AlSiSbN4 (R3) | r²SCAN | direction-averaged hole mass mh (harmonic mean): 1.673 mₑ
monoclinic Cd₂As₃I (No. 15) | r²SCAN | direction-averaged hole mass mh (harmonic mean): 0.544 mₑ
La2ScLuO6 (Pm) | PBEsol (remark: doubtful) | direction-averaged hole mass mh (harmonic mean): 2.535 mₑ
tetragonal AgZn₂AlTe₄ (No. 121) | PBEsol | direction-averaged hole mass mh (harmonic mean): 0.215 mₑ
orthorhombic Au₂Ga₂Se₃S (No. 42) | PBEsol | direction-averaged hole mass mh (harmonic mean): 0.521 mₑ
Li2CdSTe (P3m1), +4.5% biaxial strain in the (0001) plane | PBEsol (remark: doubtful: two programs disagree under PBEsol) | direction-averaged hole mass mh (harmonic mean): 2.585 mₑ
monoclinic Li₂Ge₂Te₃ (No. 12) | TASK | direction-averaged hole mass mh (harmonic mean): 0.115 mₑ
orthorhombic Cu₄Ca₂SiGeS₈ (No. 38) | PBEsol | direction-averaged hole mass mh (harmonic mean): 0.758 mₑ
monoclinic C₂H₆Mg (No. 14) | r2SCAN+D3(BJ) (remark: doubtful) | direction-averaged hole mass mh (harmonic mean): 2.521 mₑ
cubic BaSrAgSb (No. 216) | r2SCAN+rVV10 | direction-averaged hole mass mh (harmonic mean): 0.186 mₑ | median optical excitation energy: 1.092 eV
cubic Ca₂Ta₂O₇ (No. 227), +0.5% uniaxial strain parallel to [110] | MVS | direction-averaged hole mass mh (harmonic mean): 1.718 mₑ
monoclinic BaSrZr₃O₈ (No. 8) | HSE06 (remark: doubtful) | direction-averaged hole mass mh (harmonic mean): 3.137 mₑ
trigonal InScAl₂N₄ (No. 156) | mBJ | direction-averaged hole mass mh (harmonic mean): 0.761 mₑ
monoclinic C₁₈H₁₀Cl₂Sb₂ (No. 14) | LDA (remark: doubtful) | direction-averaged hole mass mh (harmonic mean): 2.545 mₑ
SrCaF4 (P4/mmm), -3% biaxial strain in the (001) plane, other dimensions held | r²SCAN | direction-averaged hole mass mh (harmonic mean): 2.216 mₑ | E_strained − E_unstrained: 17.07 meV/atom | mean in-plane stress (negative in compression): -6.590 GPa
hexagonal PbZnSSe (No. 186) | HSE06 (remark: doubtful) | direction-averaged hole mass mh (harmonic mean): 0.559 mₑ
monoclinic Zn₂Sn₂SiO₈ (No. 12) | PBEsol+D3(BJ) (remark: doubtful) | direction-averaged hole mass mh (harmonic mean): 3.567 mₑ
zircon-type LuVO4 (I41/amd), -0.5% uniaxial strain along [110] | PBEsol (remark: doubtful) | direction-averaged hole mass mh (harmonic mean): 6.741 mₑ
orthorhombic CS₂ (No. 64), under an applied pressure of 2 GPa | HSE06+D3 (remark: doubtful) | direction-averaged hole mass mh (harmonic mean): 0.941 mₑ
rhombohedral MgS (No. 160) | TASK | direction-averaged hole mass mh (harmonic mean): 0.891 mₑ
orthorhombic InTaO₄ (No. 63), (001)-plane biaxial strain: -2.4% | r²SCAN | direction-averaged hole mass mh (harmonic mean): 1.443 mₑ | E_strained − E_unstrained: 8.861 meV/atom | mean in-plane stress (negative in compression): -3.954 GPa
cubic MgSnF₆ (No. 225) | TASK (remark: doubtful) | direction-averaged hole mass mh (harmonic mean): 2.896 mₑ
triclinic C₁₀H₁₀Cl₂HgN₆O₂ (No. 2), under an applied pressure of 1.5 GPa | r2SCAN+rVV10 | direction-averaged hole mass mh (harmonic mean): 1.467 mₑ
chalcopyrite AgAlTe₂, (100)-plane biaxial strain: -3% | r2SCAN-L | direction-averaged hole mass mh (harmonic mean): 0.345 mₑ